Calculated properties

crystal  space group  system  functional  remark  result
TiVCrMn  F4̄3m  -  DFT (r2SCAN)  -  formation energy 0.0 eV per atom
Zr₂CoNi(010) surface  P2₁/m  4.0 Å thick film  HISS  -  work function 3.9 eV
Au₂Cu₂AlIn₃Te₈  C2  -  DFT-PBEsol  -  mixing energy relative to AuCuIn₂Te₄ and AuCuAl₂Te₄ in the I4̄ structure 5.334 meV per atom
PaRu₂In  I4/mmm  Sn at the In position, 25% Sn doping, -0.8% biaxial strain in the (001) plane  revTPSS  doubtful: the average over energy may be far from the value at the Fermi level itself, and can even change the other way  DOS within ~0.4 eV of EF 0.992 states/eV per atom
triclinic CaGe₂O₅  -  C at the O position (site 1 of 5), site fraction 1/20  DFT-PBEsol  -  total spin moment ms of the cell 2 μ_B; maximum site-projected spin moment 1.070 μ_B
Ir2Ni8Zn  C2/m  Pt substituting for Ir, 1 in 6  DFT (r2SCAN)  -  ΔE_sub -0.1 eV
Hf₂Ti₂N₃(001) surface  C2/m  15.2 Å thick film  DFT-PBEsol  -  work function 3.5 eV
CsK2HSe2O8  Cm  -  HISS  doubtful: it includes the strain energy of another functional's geometry  mixing energy relative to Cs₃HSe₂O₈ and K₃HSe₂O₈ in the C2/m structure 5.260 meV per atom
AuAlClBr₃  -  freestanding sheet  DFT (r2SCAN)  -  calculated maximum bandgap in the neighbourhood of the Fermi energy 3.645 eV; calculated ε(lowest unoccupied) − ε(highest occupied) 3.645 eV
Rb₂HgGeSe₄(100) surface  I4̄  15.5 Å thick film  DFT (r2SCAN)  -  IP 5.5 eV
RaBiO₂I(100) surface  Cmcm  12.3 Å thick film  HISS  -  IP 6.2 eV
Pd₉CuSn₂  P4/mmm  Ag at the Pd position (site 1 of 4), site fraction 1/18  DFT-PBEsol  -  ΔE_sub 0.0 eV
wurtzite-stannite Ag₂ZnSiS₄(010) surface  -  13.8 Å thick film  hybrid DFT (HSE06)  -  mean nearest-neighbor separation 2.250 Å; geometric slab thickness excluding atomic radii 11.83 Å; shortest interatomic distance d_min 2.128 Å
Ga₄NPAs₂  Amm2  neutral As antisite on the Ga site (next to 2 As and 2 P), 32-atom simulation cell, with respect to the elemental phases  SevenNet-0 (machine-learned potential)  -  energy of formation 1.1 eV
MgLa2IrO6  P21/c  (010) surface, 8.4 Å film  hybrid DFT (HSE06)  -  calculated band gap 1.4 eV
YbF₃  -  (010) surface slab, roughly 10 Å in thickness, outermost F sites occupied by H  DFT-PBEsol  -  separation of the outermost nuclei along the surface normal 9.366 Å; distance from a substituted site to the nearest host atom in the film 2.255 Å
MnCo₂(001) surface  Cmcm  3.9 Å thick film  DFT-PBEsol  -  mean nearest-neighbor separation 2.305 Å; geometric slab thickness excluding atomic radii 1.953 Å; shortest interatomic distance d_min 2.295 Å
La₆NbO₁₂  R3̄  Sr at the La position, site fraction 1/12  PET-MAD-S 1.6 (machine-learned potential)  -  ΔE_sub 4.3 eV
CdSnSCl₂  Cmcm  -  r2SCAN+rVV10  -  formation energy -1.1 eV per atom
Zr2Ag4Zn3  Fmmm  (001) surface, 13.4 Å film  DFT-PBEsol  -  work function 4.6 eV
RuO₂  Pa3̄  Si at the Ru position, site fraction 1/8  DFT (r2SCAN)  -  DOS within ~0.4 eV of EF 0.559 states/eV per atom
thortveitite (Sc₂Si₂O₇)  -  Re at the Sc position, site fraction 1/8  DFT (LDA)  -  total spin moment ms of the cell 2 μ_B; maximum site-projected spin moment 1.648 μ_B
TlHfS2F  P21/m  (010) surface, 5.5 Å film  HLE16  -  electron affinity (EA) 5.2 eV
La₅FeAg₂(010) surface  Pbam  18.3 Å thick film  DFT (r2SCAN)  -  calculated band gap 0.0 eV
La₂ScPd₄Si₃  C222  As at the Si position (5-fold site), site fraction 1/9  SevenNet-0 (machine-learned potential)  -  ΔE_sub -0.3 eV
ZrGe3O8  P2  -  DFT-PBEsol  -  bulk modulus 217 GPa
Ta₂WMoSe₈  P3m1  vanadium at the Ta position (site 2 of 2), site fraction 1/6  HSE06+D3(BJ)  doubtful: it includes the strain energy of another functional's geometry  ΔE_sub -0.5 eV
RbIF  -  (101) surface slab, ≈8-Å-thick layer with the outermost Rb substituted by K, indices in the ordered crystal's lattice basis  HISS  -  calculated band gap 3.1 eV
SiSn  Cm  Ga at the Sn position (next to 4 Si), Ga doping level: 6.25%  BLYP  -  DOS within ~0.4 eV of EF 0.124 states/eV per atom
Ag₂AlBSe₄  I4̄  -  MACE-MPA-0 (machine-learned potential)  -  bulk modulus 58 GPa
AgAuCuSn(100) surface  P2₁/m  10.2 Å thick film  PET-OMAD-S (machine-learned potential)  -  surface energy σ 0.6 J/m²
W₂MoCrN₄  P6̄m2  neutral W monovacancy, supercell size: 32 atoms  r2SCAN+SOC  -  DOS within ~0.4 eV of EF 0.502 states/eV per atom